First-principles data

Task: estimate the rev-vdW-DF2 result for the reaction HF* → F* + H* on Si-terminated tetragonal MoSi2(112) precovered with 14.5 F per nm² (1.24 nm² cell) (remark: not checked against measurements; the surface itself rearranges; an adsorbed state may be short-lived; the layer has a lower arrangement that the search missed; may include a further rebuilding of the surface).
Answer: reaction energy (each species adsorbed separately) -1.00 eV

Q: What does HSE06 on r²SCAN geometries give for a hydroxyl's H at interstitial H (charge +1) in amorphous Ga-Zn oxide (Ga:Zn = 1:1) (remark: such values missed their lab check, which had only other elements; a learned potential made the glass; some sites include a lasting rearrangement of the glass)?
A: The size of the quadrupole coupling C_Q of ²H (mean over 7 sites) is 0.214 MHz, the size of the quadrupole coupling C_Q of ²H (lowest of 7 sites) is 0.121 MHz, the size of the quadrupole coupling C_Q of ²H (highest of 7 sites) is 0.289 MHz and the scatter (1σ) of the size of the quadrupole coupling C_Q of ²H (over 7 sites) is 0.067 MHz.

Task: estimate the PBEsol ΔSCF on r²SCAN+rVV10 geometries result for a surface Mo atom (bonded to H, O and 10 Mo; 1.2 Å below the adsorbate-free surface's top heavy atom) beside reacted CF3COOH (split into C2F3O2 (on Mo) and H (on Mo)) on Mo(110), with half a layer of O in threefold hollows (2×1) (coverage 0.89 per nm²) (remark: its lab check passed, but had no case like this; other products may be lower).
Answer: core-level Mo 3d5/2 binding energy (from the Fermi level, calibrated to one measured line) 228.05 eV and core-level Mo 3d5/2 binding-energy shift (relative to the substrate's own line) 0.15 eV

Q: What does r²SCAN+rVV10 give for the removal of one surface atom as GeO(g) on O-covered Ge(100) at 18.8 O atoms/nm², starting from the clean p(2×2) buckled-dimer surface (1.28 nm² cell) (remark: not checked against measurements; a rebuilt layer, which a real surface needn't reach; an upper bound)?
A: The removal energy (at the easiest site found, with any ligands taken from the surface) is 3.61 eV.